Calculated properties

At the binary-encounter-Bethe (BEB) theory on G0W0 levels//ωB97X-D3(BJ) level, gaseous Ge(OAc)2 (name: bis(acetato)germanium) (remark: not checked against measurements) shows a total electron-impact ionization cross section at 70 eV of 18.6 Å², a total electron-impact ionization cross section at 100 eV of 18.6 Å², a total electron-impact ionization cross section at 200 eV of 15.4 Å², a total electron-impact ionization cross section at 500 eV of 9.34 Å² and a total electron-impact ionization cross section at 1000 eV of 5.74 Å². At the binary-encounter-Bethe (BEB) theory on Hartree-Fock orbitals with an ωB97M-V threshold level, gaseous Cr(CO)4(PF3) (name: tetracarbonyl(trifluorophosphine)chromium) (remark: not checked against measurements) shows a total electron-impact ionization cross section at 70 eV of 17.7 Å², a total electron-impact ionization cross section at 100 eV of 18.6 Å², a total electron-impact ionization cross section at 200 eV of 16.6 Å², a total electron-impact ionization cross section at 500 eV of 10.8 Å² and a total electron-impact ionization cross section at 1000 eV of 6.80 Å². According to binary-encounter-Bethe (BEB) theory on G0W0 levels//ωB97X-D3(BJ), gaseous SiFI3 (name: fluorotriiodosilane) (remark: not checked against measurements) has a total electron-impact ionization cross section at 70 eV of 19.3 Å², a total electron-impact ionization cross section at 100 eV of 17.9 Å², a total electron-impact ionization cross section at 200 eV of 13.3 Å², a total electron-impact ionization cross section at 500 eV of 7.43 Å² and a total electron-impact ionization cross section at 1000 eV of 4.42 Å². At the binary-encounter-Bethe (BEB) theory on G0W0 levels//ωB97X-D3(BJ) level, gaseous WO2(NH2) (name: amidodioxotungsten) (remark: not checked against measurements) shows a total electron-impact ionization cross section at 70 eV of 10.5 Å², a total electron-impact ionization cross section at 100 eV of 10.5 Å², a total electron-impact ionization cross section at 200 eV of 8.80 Å², a total electron-impact ionization cross section at 500 eV of 5.40 Å² and a total electron-impact ionization cross section at 1000 eV of 3.33 Å².